According to r²SCAN, a Ga atom (bonded to 4 O; 2.68 Å from the defect) at an O vacancy (charge +2; the missing O was bonded to 2 In and 1 Ga; nearest metals In at 2.1 Å, In at 2.3 Å, Ga at 2.7 Å, Ga at 3.3 Å and Ga at 3.9 Å) in amorphous InGaZnO4 of low density (4.75 g/cm³) (remark: such values missed their lab check; a learned potential made the glass) has a quadrupole coupling C_Q of ⁷¹Ga of 13.8 MHz and a field-gradient asymmetry η of 0.54.
At the r²SCAN level, a Ga atom (bonded to 4 O; 2.96 Å from the defect) at an O vacancy holding two H (charge 0; as two H on metals; the missing O was bonded to 3 Ga; nearest metals Ga at 2.0 Å, Ga at 2.0 Å, Ga at 2.5 Å, Ga at 3.2 Å and Ga at 3.6 Å) in amorphous InGaO_x (In/Ga = 1/5) (remark: such values missed their lab check; a learned potential made the glass) shows a quadrupole coupling C_Q of ⁷¹Ga of 14.2 MHz and a field-gradient asymmetry η of 0.85.
At the HSE06 on r²SCAN geometries level, a Ga atom (bonded to 4 O; 3.37 Å from the defect) at interstitial H (charge -1; as a hydroxyl; nearest metals Zn at 2.4 Å, In at 2.7 Å, Ga at 2.7 Å, Zn at 2.7 Å and In at 2.8 Å) in amorphous oxide with a metal composition of In:Ga:Zn = 1:3:2 (remark: such values missed their lab check; a learned potential made the glass; metals trap two of the electrons, and in HSE06 such forms are almost never as stable as charge +1; includes a lasting rearrangement of the glass) shows a quadrupole coupling C_Q of ⁷¹Ga of 20.9 MHz.
At the HSE06 on r²SCAN geometries level, a Ga atom (bonded to 4 O; 2.00 Å from the defect) at an O vacancy (charge +2; the missing O was bonded to 3 Ga; nearest metals Ga at 2.0 Å, Ga at 2.1 Å, Ga at 2.2 Å, Ga at 2.9 Å and Ga at 3.5 Å) in amorphous oxide with a metal composition of In:Ga:Zn = 1:4:1 (remark: such values missed their lab check; a learned potential made the glass; includes a lasting rearrangement of the glass) shows a quadrupole coupling C_Q of ⁷¹Ga of 26.7 MHz.
According to r²SCAN, a Ga atom (bonded to 4 O; 3.70 Å from the defect) at interstitial H (charge -1; as H on metal; nearest metals Ga at 1.9 Å, In at 2.0 Å, Zn at 2.5 Å, In at 3.0 Å and In at 3.1 Å) in amorphous oxide with a metal composition of In:Ga:Zn = 2:1:1 (remark: such values missed their lab check; a learned potential made the glass; usually not the lowest form at this charge) has a quadrupole coupling C_Q of ⁷¹Ga of 15.6 MHz and a field-gradient asymmetry η of 0.64.
According to LAK on r²SCAN geometries, a Ga atom (bonded to 4 O; 3.11 Å from the defect) at interstitial H (charge -1; as H on metal; nearest metals Ga at 1.5 Å, Ga at 2.3 Å, Zn at 2.5 Å, Zn at 3.0 Å and Ga at 3.1 Å) in amorphous oxide with a metal composition of In:Ga:Zn = 1:1:4 (remark: such values missed their lab check; a learned potential made the glass; usually not the lowest form at this charge; the sign means little, as η is near 1) has a quadrupole coupling C_Q of ⁷¹Ga of -6.8 MHz.
According to r²SCAN, a Ga atom (neighbours O at 1.88, 1.88, 1.90 and 2.28 Å; H at 1.61 Å; nearest metal Ga at 2.97 Å; 1.61 Å from the defect) at an O vacancy holding one H (charge +1; as H on metal; the missing O was bonded to 3 Ga; nearest metals Ga at 1.8 Å, Ga at 2.2 Å, Ga at 2.4 Å, Ga at 3.3 Å and Ga at 3.5 Å) in amorphous GaZnO_x (Ga/Zn = 5/1) (remark: such values missed their lab check; a learned potential made the glass) has a quadrupole coupling C_Q of ⁷¹Ga of -12.8 MHz and a field-gradient asymmetry η of 0.51.
According to r²SCAN, a Ga atom (bonded to 4 O; 3.48 Å from the defect) at an O vacancy holding two H (charge 0; as two H on metals; the missing O was bonded to 1 In, 2 Ga and 1 Zn; nearest metals Zn at 1.9 Å, Ga at 2.0 Å, In at 2.2 Å, Ga at 3.0 Å and Ga at 3.2 Å) in amorphous oxide with a metal composition of In:Ga:Zn = 1:2:1 (remark: such values missed their lab check; a learned potential made the glass; includes a lasting rearrangement of the glass) has a quadrupole coupling C_Q of ⁷¹Ga of 22.3 MHz and a field-gradient asymmetry η of 0.82.
According to LAK on r²SCAN geometries, a Ga atom (with a share of the trapped electrons; neighbours O at 1.89, 1.94 and 1.95 Å; nearest metal Ga at 2.37 Å; 3.26 Å from the defect) at interstitial H (charge -1; as a hydroxyl; nearest metals Ga at 2.4 Å, Ga at 2.7 Å, Ga at 2.8 Å, Ga at 2.9 Å and Ga at 3.1 Å) in amorphous Ga₂O₃ (remark: such values missed their lab check; a learned potential made the glass; metals trap two of the electrons, and in HSE06 such forms are almost never as stable as charge +1; the sign means little, as η is near 1) has a quadrupole coupling C_Q of ⁷¹Ga of -23.6 MHz and a field-gradient asymmetry η of 0.93.
According to LAK on r²SCAN geometries, a Ga atom (bonded to 6 O at 1.88 to 2.16 Å) in amorphous InGaO_x (In/Ga = 1/1) (sample 1, generated by quenching, no defect introduced) (remark: such values missed their lab check; a learned potential made the glass) has a quadrupole coupling C_Q of ⁷¹Ga of -21.5 MHz.